compound; space group; method; V/N [A^3/atom]
Cs2Rb2HgSb2; R-3m; r2SCAN+rVV10; 50.4